Simulation summary

We ran LDA on AgTe in F-43m, No. 216 (at the lattice parameters of AgSe) and found that its density of states within about 0.2 eV of the Fermi energy is 0.588 states/eV per atom and its ⟨v_F⟩ is 7.845 10⁵ m/s.

We ran PBE on a sheet of VSnS2Se2 (-1.5% uniaxial strain in its plane, at right angles to a shortest lattice vector) and found that its density of states within about 0.2 eV of the Fermi energy is 0.513 states/eV per atom, its spin polarization near the Fermi level is 61.83 %, its largest atomic spin magnetic moment is 0.926 μB, its strain energy per atom is 1.902 meV/atom and its σ_2D (uniaxial, tensile positive) is -0.959 N/m.

When PtSn2 in Fm-3m, No. 225 (at the lattice parameters of PtAl2) is calculated with WC, the density of states within about 0.2 eV of the Fermi energy is 0.292 states/eV per atom and the ⟨v_F⟩ is 7.511 10⁵ m/s.

When Ti4MoN5 in R-3m, No. 166 is calculated with r²SCAN (remark: doubtful), the density of states within about 0.2 eV of the Fermi energy is 0.401 states/eV per atom.

As measured, SiC (hexagonal, P63mc) has a Young's modulus of 400 GPa (single crystal, whisker). As measured, SiC (phase not stated) has a shear modulus of 168 GPa (298 K). When rock-salt SiC is calculated with PBEsol, the density of states within about 0.2 eV of the Fermi energy is 0.140 states/eV per atom, the shear modulus (VRH average) is 217.6 GPa, the E_VRH is 509.4 GPa and the relative total energy (P63mc phase taken as zero) is 657.8 meV/atom.

When Ba6ZrSnO2 in P4/mmm, No. 123 is calculated with WC, the density of states within about 0.2 eV of the Fermi energy is 1.169 states/eV per atom.

When fcc In is calculated with AM05, the density of states within about 0.2 eV of the Fermi energy is 0.453 states/eV per atom and the ⟨v_F⟩ is 14.65 10⁵ m/s.

We ran PBE on CuInS2 in R-3m, No. 166 (remark: doubtful) and found that its density of states within about 0.2 eV of the Fermi energy is 0.374 states/eV per atom.

We ran PBEsol on Pb2CGe in P3m1, No. 156 and found that its density of states within about 0.2 eV of the Fermi energy is 0.308 states/eV per atom.

When Zr3VC4 in Pm-3m, No. 221 (biaxially strained by -1% in the (110) plane) is calculated with WC, the density of states within about 0.2 eV of the Fermi energy is 0.345 states/eV per atom.

We ran WC on a two-dimensional structure of HfZrSe2Te2 and found that its density of states within about 0.2 eV of the Fermi energy is 0.166 states/eV per atom.

We ran r²SCAN on NbMoN2 in P-6m2, No. 187 (pressurized to 10 GPa) and found that its density of states within about 0.2 eV of the Fermi energy is 0.366 states/eV per atom.

When Rb2K2PCl in R-3m, No. 166 is calculated with PBEsol (remark: doubtful), the density of states within about 0.2 eV of the Fermi energy is 0.202 states/eV per atom.

We ran r²SCAN on L12 ScGa3 (at the lattice parameters of ScAl3) and found that its density of states within about 0.2 eV of the Fermi energy is 0.425 states/eV per atom and its ⟨v_F⟩ is 6.314 10⁵ m/s.

When NiAs-type BiPt in P63/mmc is calculated with PBE, the density of states within about 0.2 eV of the Fermi energy is 0.490 states/eV per atom.

We ran PBEsol on Cd3Zn5 in Pmm2 (at 12 GPa) and found that its density of states within about 0.2 eV of the Fermi energy is 0.224 states/eV per atom.

We ran revTPSS on Pt4SiGe3 in Pm and found that its density of states within about 0.2 eV of the Fermi energy is 0.240 states/eV per atom.

When α-Pt2Si (pressurized to 10 GPa) is calculated with PBE, the density of states within about 0.2 eV of the Fermi energy is 0.252 states/eV per atom, the ⟨v_F⟩ is 10.29 10⁵ m/s, the Drude ħω_p (rms average over x, y and z) is 7.241 eV, the in-plane Drude plasma frequency is 6.059 eV, the ħω_p,c is 9.160 eV and the orientationally averaged ρλ figure of merit is 10.77 10⁻¹⁶ Ω m².

When ordered Zn0.5Hg0.5S in R-3m, No. 166 is calculated with LDA, the density of states within about 0.2 eV of the Fermi energy is 0.303 states/eV per atom and the ⟨v_F⟩ is 4.490 10⁵ m/s.

We ran PBEsol on Mg3PtSe2Te2 in Pmmm and found that its density of states within about 0.2 eV of the Fermi energy is 0.321 states/eV per atom, its shear modulus (VRH average) is 31.89 GPa, its E_VRH is 81.97 GPa, its Poisson's ratio from the Hill-averaged bulk and shear moduli is 0.285, its isotropic aggregate V_P is 4.094 km/s and its polycrystalline transverse sound velocity is 2.245 km/s.

When Pd2GeSi in Pmc21 (-3% biaxial strain in the (001) plane) is calculated with PBEsol, the density of states within about 0.2 eV of the Fermi energy is 0.235 states/eV per atom, the strain energy per atom is 17.80 meV/atom and the mean in-plane normal stress in the tension-positive convention is -6.173 GPa.

When AgGaTe2 in P4/mmm, No. 123 (pressurized to 1 GPa) is calculated with PBE, the density of states within about 0.2 eV of the Fermi energy is 0.462 states/eV per atom and the ⟨v_F⟩ is 8.101 10⁵ m/s.

We ran PBE on L10 PdZn in P4/mmm (-0.8% uniaxial strain along [001]) and found that its density of states within about 0.2 eV of the Fermi energy is 0.215 states/eV per atom and its ⟨v_F⟩ is 11.54 10⁵ m/s.

When Ag is calculated with PBE+D2, the density of states within about 0.2 eV of the Fermi energy is 0.272 states/eV per atom, the ⟨v_F⟩ is 13.98 10⁵ m/s and the relative total energy (P63/mmc phase taken as zero) is 1.01 meV/atom.